Simulation summary

Y2TeSe (P4mm), I dopant on a Te site (ITe), 1 in 8 by r²SCAN -> energy of substitution 1.21 eV
Au8Al3 (R-3c), Ge substituting for Al (site 3 of 3), 1 in 12 by optPBE-vdW (remark: doubtful: it includes the strain energy of another functional's geometry) -> energy of substitution 1.40 eV
TiZr4Hf2Sc (P4/mmm), Pb dopant on a Ti site (PbTi), 1 in 4 by SOGGA -> near-Fermi-level density of states (DOS, window half-width ≈ 0.4 eV) 1.384 states/eV per atom
Sn4Pt3 (C2/m), (001) surface plane, 16.2 Å film by HSE12s (remark: doubtful: it includes the strain energy of another functional's geometry) -> surface energy γ 0.89 J m-2